Simulation summary

non-crystalline Ga-Zn oxide of metal composition Ga:Zn = 2:1, Zn atom (bonded to 4 O; 3.57 Å from the defect) at an O vacancy (charge 0; the missing O was bonded to 2 Ga and 1 Zn; nearest metals Ga at 1.4 Å, Ga at 1.5 Å, Zn at 2.1 Å, Zn at 3.1 Å and Ga at 3.1 Å) by r²SCAN (remark: such values missed their lab check; a learned potential made the glass) => ⁶⁷Zn NMR quadrupolar coupling parameter C_Q -22.6 MHz, asymmetry parameter of the nuclear quadrupole interaction 0.72
non-crystalline Ga-Zn oxide of metal composition Ga:Zn = 5:1, Zn atom (bonded to 3 O; to 4 O without the defect; 1.59 Å from the defect) at an O vacancy (charge 0; the missing O was bonded to 2 Ga and 1 Zn; nearest metals Zn at 1.6 Å, Ga at 1.7 Å, Ga at 1.7 Å, Ga at 3.2 Å and Ga at 3.7 Å) by HSE06 on r2SCAN geometries (remark: such values missed their lab check; a learned potential made the glass) => ⁶⁷Zn NMR quadrupolar coupling parameter C_Q 23.2 MHz
non-crystalline Ga-Zn oxide of metal composition Ga:Zn = 1:5, Zn atom (bonded to 4 O; 3.95 Å from the defect) at interstitial H (charge -1; as a hydroxyl; nearest metals Zn at 2.5 Å, Zn at 2.6 Å, Zn at 2.7 Å, Zn at 2.8 Å and Zn at 2.9 Å) by r²SCAN (remark: such values missed their lab check; a learned potential made the glass; metals trap two of the electrons, and in HSE06 such forms are almost never as stable as charge +1; includes a lasting rearrangement of the glass) => ⁶⁷Zn NMR quadrupolar coupling parameter C_Q 13.7 MHz, asymmetry parameter of the nuclear quadrupole interaction 0.20
non-crystalline In-Zn oxide of metal composition In:Zn = 2:1, Zn atom (neighbours O at 1.92, 1.95 and 1.97 Å; H at 1.81 Å; nearest metal Zn at 3.06 Å; 1.81 Å from the defect) at interstitial H (charge -1; as H on metal; nearest metals Zn at 1.8 Å, In at 1.9 Å, Zn at 2.3 Å, Zn at 2.9 Å and In at 3.5 Å) by r²SCAN (remark: such values missed their lab check; a learned potential made the glass; usually not the lowest form at this charge) => ⁶⁷Zn NMR quadrupolar coupling parameter C_Q 27.1 MHz, asymmetry parameter of the nuclear quadrupole interaction 0.60
non-crystalline Ga-Zn oxide of metal composition Ga:Zn = 1:1, Zn atom (bonded to 4 O; 3.68 Å from the defect) at an O vacancy (charge +2; the missing O was bonded to 2 Ga and 1 Zn; nearest metals Ga at 1.8 Å, Zn at 2.5 Å, Ga at 2.6 Å, Ga at 2.7 Å and Ga at 3.4 Å) by LAK on r2SCAN geometries (remark: such values missed their lab check; a learned potential made the glass; includes a lasting rearrangement of the glass) => ⁶⁷Zn NMR quadrupolar coupling parameter C_Q -14.5 MHz
amorphous In-Ga-Zn oxide (In:Ga:Zn = 2:1:1), Zn atom (bonded to 4 O; to 5 O without the defect; 2.63 Å from the defect) at an O vacancy with one H 2.3 Å away (charge -1; as H on metal; the missing O was bonded to 1 In, 1 Ga and 1 Zn; the metals nearest to the vacant site are Ga at 1.6 Å, In at 1.8 Å, Zn at 2.6 Å, Zn at 2.9 Å and Ga at 3.4 Å) by LAK on r2SCAN geometries (remark: such values missed their lab check; a learned potential made the glass; metals trap two of the electrons, and in HSE06 such forms are almost never as stable as charge +1) => ⁶⁷Zn NMR quadrupolar coupling parameter C_Q 33.4 MHz
amorphous InGaZnO_x (In/Ga/Zn molar ratio 3/1/1), Zn atom (bonded to 4 O; 3.94 Å from the defect) at an O vacancy with one H 4.0 Å away (charge -1; as H on metal; the missing O was bonded to 2 In and 2 Zn; the metals nearest to the vacant site are Ga at 1.6 Å, In at 1.6 Å, Zn at 2.1 Å, Ga at 3.2 Å and Zn at 3.4 Å) by r²SCAN (remark: such values missed their lab check; a learned potential made the glass; it may ionize in a larger cell; metals trap two of the electrons, and in HSE06 such forms are almost never as stable as charge +1; the sign means little, as η is near 1) => ⁶⁷Zn NMR quadrupolar coupling parameter C_Q -12.4 MHz, asymmetry parameter of the nuclear quadrupole interaction 0.99
amorphous InGaZnO_x (In/Ga/Zn molar ratio 5/1/6), Zn atom (bonded to 4 O; 3.52 Å from the defect) at interstitial H (charge +1; as a hydroxyl; nearest metals Zn at 2.4 Å, Ga at 2.5 Å, In at 2.7 Å, In at 2.7 Å and In at 3.0 Å) by HSE06 on r2SCAN geometries (remark: such values missed their lab check; a learned potential made the glass; includes a lasting rearrangement of the glass) => ⁶⁷Zn NMR quadrupolar coupling parameter C_Q 18.0 MHz
non-crystalline In-Zn oxide of metal composition In:Zn = 1:3, Zn atom (bonded to 4 O; 3.52 Å from the defect) at an O vacancy (charge +2; the missing O was bonded to 1 In and 3 Zn; nearest metals Zn at 2.1 Å, Zn at 2.1 Å, In at 2.5 Å, Zn at 2.8 Å and In at 3.3 Å) by LAK on r2SCAN geometries (remark: such values missed their lab check; a learned potential made the glass) => ⁶⁷Zn NMR quadrupolar coupling parameter C_Q -17.2 MHz
non-crystalline In-Zn oxide of metal composition In:Zn = 1:5, Zn atom (bonded to 4 O at 1.90 to 2.12 Å), defect-free, melt-quenched sample 6 by r2SCAN with semicore states (remark: such values missed their lab check; a learned potential made the glass) => ⁶⁷Zn NMR quadrupolar coupling parameter C_Q -26.1 MHz
amorphous In-Ga-Zn oxide (In:Ga:Zn = 10:1:1), Zn atom (bonded to 4 O; 3.68 Å from the defect) at an O vacancy (charge 0; the missing O was bonded to 3 In and 1 Zn; nearest metals In at 2.1 Å, In at 2.1 Å, Zn at 2.6 Å, In at 2.9 Å and Zn at 3.7 Å) by HSE06 on r2SCAN geometries (remark: such values missed their lab check; a learned potential made the glass) => ⁶⁷Zn NMR quadrupolar coupling parameter C_Q 22.6 MHz
non-crystalline Ga-Zn oxide of metal composition Ga:Zn = 1:2, Zn atom (bonded to 4 O; 3.70 Å from the defect) at an O vacancy with one H 2.1 Å away (charge +1; as H on metal; the missing O was bonded to 3 Ga; the metals nearest to the vacant site are Ga at 1.9 Å, Ga at 2.2 Å, Ga at 2.4 Å, Zn at 2.6 Å and Zn at 2.7 Å) by HSE06 on r2SCAN geometries (remark: such values missed their lab check; a learned potential made the glass) => ⁶⁷Zn NMR quadrupolar coupling parameter C_Q 18.8 MHz
amorphous InGaZnO_x (In/Ga/Zn molar ratio 1/3/6), Zn atom (bonded to 4 O at 1.93 to 1.97 Å), defect-free, melt-quenched sample 7 by r2SCAN with semicore states (remark: such values missed their lab check; a learned potential made the glass) => ⁶⁷Zn NMR quadrupolar coupling parameter C_Q 10.5 MHz
non-crystalline In-Zn oxide of metal composition In:Zn = 1:1, Zn atom (bonded to 3 O at 1.87 to 1.93 Å), defect-free, melt-quenched sample 5 by r2SCAN with semicore states (remark: such values missed their lab check; a learned potential made the glass) => ⁶⁷Zn NMR quadrupolar coupling parameter C_Q 52.9 MHz
amorphous InGaZnO_x (In/Ga/Zn molar ratio 2/1/3), Zn atom (bonded to 5 O at 1.93 to 2.31 Å), defect-free, melt-quenched sample 3 by r2SCAN with semicore states (remark: such values missed their lab check; a learned potential made the glass; the sign means little, as η is near 1) => ⁶⁷Zn NMR quadrupolar coupling parameter C_Q 24.6 MHz
a-InGaZnO4 at a low density of 4.75 g/cm³, Zn atom (bonded to 4 O; 2.40 Å from the defect) at two interstitial H from a split H2 (charge 0; as one H on metal and a hydroxyl; the metals nearest to either H are In at 1.7 Å, Zn at 2.4 Å, Zn at 2.4 Å, In at 2.8 Å and Zn at 3.4 Å) by r²SCAN (remark: such values missed their lab check; a learned potential made the glass; the structure isn't a minimum in HSE06; the sign means little, as η is near 1) => ⁶⁷Zn NMR quadrupolar coupling parameter C_Q -14.4 MHz, asymmetry parameter of the nuclear quadrupole interaction 0.99
amorphous InGaZnO_x (In/Ga/Zn molar ratio 1/2/1), Zn atom (neighbours O at 1.98, 2.01, 2.10 and 2.38 Å; H at 1.78 Å; nearest metal Ga at 3.11 Å; 1.78 Å from the defect) at an O vacancy with one H 2.3 Å away (charge -1; as H on metal; the missing O was bonded to 1 In, 2 Ga and 1 Zn; the metals nearest to the vacant site are Ga at 1.6 Å, In at 1.7 Å, Ga at 2.5 Å, Zn at 2.6 Å and In at 3.7 Å) by LAK on r2SCAN geometries (remark: such values missed their lab check; a learned potential made the glass; metals trap two of the electrons, and in HSE06 such forms are almost never as stable as charge +1) => ⁶⁷Zn NMR quadrupolar coupling parameter C_Q -11.0 MHz, asymmetry parameter of the nuclear quadrupole interaction 0.68
amorphous InGaZnO_x (In/Ga/Zn molar ratio 1/1/4), Zn atom (bonded to 4 O at 1.92 to 2.05 Å), defect-free, melt-quenched sample 6 by r2SCAN with semicore states (remark: such values missed their lab check; a learned potential made the glass) => ⁶⁷Zn NMR quadrupolar coupling parameter C_Q 21.2 MHz
non-crystalline In-Zn oxide of metal composition In:Zn = 1:2, Zn atom (bonded to 4 O; 2.65 Å from the defect) at interstitial H (charge -1; as a hydroxyl; nearest metals Zn at 2.7 Å, In at 2.7 Å, Zn at 2.8 Å, Zn at 3.1 Å and Zn at 3.1 Å) by r²SCAN (remark: such values missed their lab check; a learned potential made the glass; it may ionize in a larger cell; metals trap two of the electrons, and in HSE06 such forms are almost never as stable as charge +1; includes a lasting rearrangement of the glass; the sign means little, as η is near 1) => ⁶⁷Zn NMR quadrupolar coupling parameter C_Q 22.4 MHz, asymmetry parameter of the nuclear quadrupole interaction 0.91
amorphous InGaZnO_x (In/Ga/Zn molar ratio 1/1/2), Zn atom (neighbours O at 1.86, 1.89 and 1.96 Å; nearest metal Ga at 2.94 Å; 2.38 Å from the defect) at an O vacancy (charge +2; the missing O was bonded to 1 In and 2 Zn; nearest metals Zn at 2.0 Å, Zn at 2.4 Å, In at 2.7 Å, Ga at 3.1 Å and Ga at 3.5 Å) by r²SCAN (remark: such values missed their lab check; a learned potential made the glass) => ⁶⁷Zn NMR quadrupolar coupling parameter C_Q 51.5 MHz, asymmetry parameter of the nuclear quadrupole interaction 0.49
amorphous InGaZnO_x (In/Ga/Zn molar ratio 4/1/1), Zn atom (bonded to 5 O; 3.54 Å from the defect) at interstitial H (charge -1; as a hydroxyl; nearest metals In at 2.6 Å, In at 2.7 Å, In at 2.7 Å, In at 2.7 Å and In at 2.7 Å) by r²SCAN (remark: such values missed their lab check; a learned potential made the glass; the structure isn't a minimum in HSE06; it may ionize in a larger cell; metals trap two of the electrons, and in HSE06 such forms are almost never as stable as charge +1) => ⁶⁷Zn NMR quadrupolar coupling parameter C_Q -19.0 MHz, asymmetry parameter of the nuclear quadrupole interaction 0.52
amorphous InGaZnO_x (In/Ga/Zn molar ratio 2/3/1), Zn atom (bonded to 4 O and 1 H; to 5 O without the defect; 1.77 Å from the defect) at interstitial H (charge -1; as H on metal; nearest metals Zn at 1.6 Å, Zn at 1.8 Å, In at 2.6 Å, Ga at 3.1 Å and Ga at 3.4 Å) by HSE06 on r2SCAN geometries (remark: such values missed their lab check; a learned potential made the glass; usually not the lowest form at this charge; includes a lasting rearrangement of the glass) => ⁶⁷Zn NMR quadrupolar coupling parameter C_Q 11.0 MHz
non-crystalline In-Zn oxide of metal composition In:Zn = 5:1, Zn atom (bonded to 5 O; to 4 O without the defect; 2.47 Å from the defect) at interstitial H (charge -1; as a hydroxyl; nearest metals In at 2.4 Å, Zn at 2.5 Å, In at 2.7 Å, In at 2.9 Å and In at 2.9 Å) by HSE06 on r2SCAN geometries (remark: such values missed their lab check; a learned potential made the glass; it may ionize in a larger cell; metals trap two of the electrons, and in HSE06 such forms are almost never as stable as charge +1) => ⁶⁷Zn NMR quadrupolar coupling parameter C_Q -21.2 MHz
amorphous InGaZnO_x (In/Ga/Zn molar ratio 2/1/2), Zn atom (bonded to 4 O; 3.80 Å from the defect) at an O vacancy with one H 2.2 Å away (charge -1; as H on metal; the missing O was bonded to 1 In and 3 Zn; the metals nearest to the vacant site are Zn at 1.5 Å, In at 1.9 Å, Zn at 2.4 Å, Zn at 2.5 Å and Zn at 3.7 Å) by r²SCAN (remark: such values missed their lab check; a learned potential made the glass; metals trap two of the electrons, and in HSE06 such forms are almost never as stable as charge +1) => ⁶⁷Zn NMR quadrupolar coupling parameter C_Q -16.8 MHz, asymmetry parameter of the nuclear quadrupole interaction 0.20
amorphous InGaZnO_x (In/Ga/Zn molar ratio 1/3/2), Zn atom (bonded to 5 O; to 4 O without the defect; 3.82 Å from the defect) at an O vacancy (charge 0; the missing O was bonded to 3 Ga; nearest metals Ga at 1.6 Å, Ga at 2.5 Å, Zn at 2.6 Å, Ga at 2.6 Å and Ga at 3.3 Å) by LAK on r2SCAN geometries (remark: such values missed their lab check; a learned potential made the glass; the sign means little, as η is near 1) => ⁶⁷Zn NMR quadrupolar coupling parameter C_Q -16.4 MHz